Calculations on a Co-for-Ru substitution (CoRu) in half-Heusler TaRuSb (1 in 8) with DFT-PBEsol (remark: doubtful: the moment doesn't fit the electron count, so bands are partly filled on this k-mesh) yield a theoretical largest E_g near the Fermi energy of 0.629 eV and a theoretical ε(lowest unoccupied) − ε(highest occupied) of 0.000 eV.